DFT results

optB88-vdW//rev-vdW-DF2 predicts that the reaction Si2H6* → 2 SiH3* on Si/Ti-terminated C54-TiSi2(131) (axes a < b < c) (remark: the same calculation in rev-vdW-DF2 missed its lab check) has an Ea from the adsorbed reactant of 0.76 eV and a TS energy vs. gas-phase reactant of -0.83 eV.